Computed values

Q: What does LAK on r2SCAN geometries give for an O atom (bonded to 3 Ga; 3.28 Å from the defect) at an O vacancy (charge +2; the missing O was bonded to 3 Ga; nearest metals Ga at 2.0 Å, Ga at 2.5 Å, Ga at 3.1 Å, Ga at 3.5 Å and Ga at 3.5 Å) in amorphous oxide of Ga and Zn in the atomic ratio 2:1 (remark: such values missed their lab check; a learned potential made the glass)?
A: The quadrupole coupling C_Q of ¹⁷O is 4.41 MHz.

Task: estimate the HSE06 on r2SCAN geometries result for an O atom (bonded to 1 In and 2 Ga; 3.76 Å from the defect) at interstitial H (charge +1; as a hydroxyl; nearest metals Ga at 2.4 Å, Ga at 2.4 Å, Ga at 2.8 Å, Zn at 2.9 Å and Ga at 3.0 Å) in a-InGaZnO (In:Ga:Zn = 1:4:1) (remark: such values missed their lab check; a learned potential made the glass).
Answer: quadrupole coupling C_Q of ¹⁷O 6.42 MHz

Task: estimate the r²SCAN result for an O atom (bonded to 3 Ga at 1.86 to 1.89 Å) in amorphous oxide of Ga and Zn in the atomic ratio 5:1 (quenched structure 3, no defects) (remark: such values missed their lab check; a learned potential made the glass).
Answer: quadrupole coupling C_Q of ¹⁷O 5.89 MHz and field-gradient asymmetry η 0.26

Task: estimate the HSE06 on r2SCAN geometries result for an O atom (bonded to 3 Ga at 1.84 to 1.96 Å) in amorphous oxide of In and Ga in the atomic ratio 1:2 (quenched structure 8, no defects) (remark: such values missed their lab check; a learned potential made the glass).
Answer: quadrupole coupling C_Q of ¹⁷O 6.11 MHz